- LiCo4AlO8 in No. 216, temperature: 300, grain: 20, mass of: Li, mass: 28.0: Boltzmann equation in r2SCAN+U, with Li's mass set to 28 mean lattice thermal conductivity in grains of 20 nm at 300 K by the Boltzmann equation in r2SCAN+U, with one element's mass changed 8.65 W/(m K)